Simulation summary

Q: What does ωB97M-V//ωB97X-D3(BJ) give for the gas-phase abstraction Ru(PhEt)(chd) + CH3 → Ru(cyclo[CH2CHCHCHCHCH])(PhEt) + CH4 (PhEt: ethylbenzene, chd: 1,3-cyclohexadiene)?
A: The Eckart transmission coefficient for the highest-energy transition state at 100 °C is 5.4, the Eckart transmission coefficient for the highest-energy transition state at 200 °C is 2.7, the Eckart transmission coefficient for the highest-energy transition state at 300 °C is 2 and the Eckart transmission coefficient for the highest-energy transition state at 400 °C is 1.6.

Task: estimate the ωB97M-V//ωB97X-D3(BJ) (ωB97X-V for some structures) result for the bimolecular gas-phase exchange MoF<sub>6</sub> + TiCl<sub>4</sub> → MoClF<sub>5</sub> + TiCl<sub>3</sub>F.
Answer: Eckart transmission coefficient for the highest-energy transition state at 100 °C 1, Eckart transmission coefficient for the highest-energy transition state at 200 °C 1, Eckart transmission coefficient for the highest-energy transition state at 300 °C 1 and Eckart transmission coefficient for the highest-energy transition state at 400 °C 1

Task: estimate the ωB97M-V//ωB97X-D3(BJ) result for the gas-phase protolysis SiH2I2 + N2H4 → SiHI2NHNH2 + H2.
Answer: Eckart transmission coefficient for the highest-energy transition state at 100 °C 8.2, Eckart transmission coefficient for the highest-energy transition state at 200 °C 3, Eckart transmission coefficient for the highest-energy transition state at 300 °C 2 and Eckart transmission coefficient for the highest-energy transition state at 400 °C 1.6

Task: estimate the ωB97M-V//ωB97X-D3(BJ) result for the gas-phase ligand exchange Ru(CH3)Cp(CO)2 + BH3 → RuHCp(CO)2 + BH2CH3.
Answer: Eckart transmission coefficient for the highest-energy transition state at 100 °C 1, Eckart transmission coefficient for the highest-energy transition state at 200 °C 1, Eckart transmission coefficient for the highest-energy transition state at 300 °C 1 and Eckart transmission coefficient for the highest-energy transition state at 400 °C 1

Task: estimate the ωB97M-V//ωB97X-D3(BJ) result for the gas-phase oxidative addition RhCl(PF3) + CH3CH2I → Rh(C2H5)ClI(PF3).
Answer: Eckart tunneling correction factor for the highest transition state on the singlet pathway at 100 °C 1, Eckart tunneling correction factor for the highest transition state on the singlet pathway at 200 °C 1, Eckart tunneling correction factor for the highest transition state on the singlet pathway at 300 °C 1 and Eckart tunneling correction factor for the highest transition state on the singlet pathway at 400 °C 1

Q: What does ωB97M-V//ωB97X-D3(BJ) give for the addition channel of the gas-phase MoOF<sub>4</sub> + N<sub>2</sub>H<sub>4</sub> reaction leading to Mo(NH<sub>2</sub>NH)(OH)F<sub>4</sub>?
A: The Eckart transmission coefficient for the highest-energy transition state at 100 °C is 7.5, the Eckart transmission coefficient for the highest-energy transition state at 200 °C is 3.1, the Eckart transmission coefficient for the highest-energy transition state at 300 °C is 2.1 and the Eckart transmission coefficient for the highest-energy transition state at 400 °C is 1.7.

Task: estimate the ωB97M-V//ωB97X-D3(BJ) result for the gas-phase oxidative addition Pt(acac)2 + HCl → PtH(acac)2Cl (acac: acetylacetonate).
Answer: Eckart transmission coefficient for the highest-energy transition state at 100 °C 1, Eckart transmission coefficient for the highest-energy transition state at 200 °C 1, Eckart transmission coefficient for the highest-energy transition state at 300 °C 1 and Eckart transmission coefficient for the highest-energy transition state at 400 °C 1

Task: estimate the ωB97M-V//ωB97X-D3(BJ) result for the gas-phase silylation Ru(EtCp)(dmpd) + SiH4 → Ru(SiH3)(dmpd) + EtCpH (EtCpH: 1-ethylcyclopentadiene, dmpd: 2,4-dimethylpentadienyl).
Answer: Eckart transmission coefficient for the highest-energy transition state at 100 °C 1, Eckart transmission coefficient for the highest-energy transition state at 200 °C 1, Eckart transmission coefficient for the highest-energy transition state at 300 °C 1 and Eckart transmission coefficient for the highest-energy transition state at 400 °C 1

Q: What does ωB97M-V//ωB97X-D3(BJ) give for the gas-phase abstraction Mo(PhEt)2 + H → Mo(cyclo[C(CH2CH2)CHCHCHCHCH])(PhEt) + H2 (PhEt: ethylbenzene)?
A: The Eckart transmission coefficient for the highest-energy transition state at 100 °C is 3.7, the Eckart transmission coefficient for the highest-energy transition state at 200 °C is 2.2, the Eckart transmission coefficient for the highest-energy transition state at 300 °C is 1.7 and the Eckart transmission coefficient for the highest-energy transition state at 400 °C is 1.5.

Task: estimate the ωB97M-V//ωB97X-D3(BJ) result for the bimolecular gas-phase insertion step SiCl<sub>2</sub> + SiF<sub>4</sub> → SiCl<sub>2</sub>FSiF<sub>3</sub>.
Answer: Eckart transmission coefficient for the highest-energy transition state at 100 °C 1, Eckart transmission coefficient for the highest-energy transition state at 200 °C 1, Eckart transmission coefficient for the highest-energy transition state at 300 °C 1 and Eckart transmission coefficient for the highest-energy transition state at 400 °C 1

Task: estimate the ωB97M-V//ωB97X-D3(BJ) result for the protolytic elimination of CH<sub>3</sub>CHCH<sub>2</sub> from Ir(CH<sub>2</sub>CHCH<sub>2</sub>)(CO)<sub>3</sub> + HCl to form IrCl(CO)<sub>3</sub> in the gas phase.
Answer: Eckart transmission coefficient for the highest-energy transition state at 100 °C 1.9, Eckart transmission coefficient for the highest-energy transition state at 200 °C 1.5, Eckart transmission coefficient for the highest-energy transition state at 300 °C 1.3 and Eckart transmission coefficient for the highest-energy transition state at 400 °C 1.2

Task: estimate the ωB97M-V//ωB97X-D3(BJ) result for the vapor-phase conversion of TiCl4 to Ti(CH3N(CH3)NH)Cl3 by protonolysis with (CH3)2NNH2 (byproduct HCl).
Answer: Eckart transmission coefficient for the highest-energy transition state at 100 °C 1.6, Eckart transmission coefficient for the highest-energy transition state at 200 °C 1.3, Eckart transmission coefficient for the highest-energy transition state at 300 °C 1.2 and Eckart transmission coefficient for the highest-energy transition state at 400 °C 1.2

Task: estimate the ωB97M-V//ωB97X-D3(BJ) result for the gas-phase reaction HfCp2Cl2 + cyclo[OSiH2OSiH2OSiH2] → Hf(OSiH2OSiH2OSiH2Cl)Cp2Cl (second reactant: a molecular model of a siloxane ring of three Si; surface modeled: silica).
Answer: Eckart transmission coefficient for the highest-energy transition state at 100 °C 1, Eckart transmission coefficient for the highest-energy transition state at 200 °C 1, Eckart transmission coefficient for the highest-energy transition state at 300 °C 1 and Eckart transmission coefficient for the highest-energy transition state at 400 °C 1

Q: What does ωB97M-V//ωB97X-D3(BJ) give for the gas-phase reaction Ru(cyclo[CHCHCHCHN])(EtCp) + Si(NH2)4 → Ru(EtCp)(NH2) + Si(NH2)3(cyclo[NCHCHCHCH]) (second reactant: a molecular model of an amino group; surface modeled: silicon nitride)?
A: The Eckart transmission coefficient for the highest-energy transition state at 100 °C is 1, the Eckart transmission coefficient for the highest-energy transition state at 200 °C is 1, the Eckart transmission coefficient for the highest-energy transition state at 300 °C is 1 and the Eckart transmission coefficient for the highest-energy transition state at 400 °C is 1.

Task: estimate the ωB97M-V//ωB97X-D3(BJ) result for the bimolecular gas-phase exchange BCl<sub>3</sub> + AlH(CH<sub>3</sub>)<sub>2</sub> → BHCl<sub>2</sub> + Al(CH<sub>3</sub>)<sub>2</sub>Cl.
Answer: Eckart transmission coefficient for the highest-energy transition state at 100 °C 1, Eckart transmission coefficient for the highest-energy transition state at 200 °C 1, Eckart transmission coefficient for the highest-energy transition state at 300 °C 1 and Eckart transmission coefficient for the highest-energy transition state at 400 °C 1

Task: estimate the ωB97M-V//ωB97X-D3(BJ) result for the gas-phase addition WOF4 + SiH2Cl2 → W(SiH2ClO)ClF4.
Answer: Eckart transmission coefficient for the highest-energy transition state at 100 °C 1, Eckart transmission coefficient for the highest-energy transition state at 200 °C 1, Eckart transmission coefficient for the highest-energy transition state at 300 °C 1 and Eckart transmission coefficient for the highest-energy transition state at 400 °C 1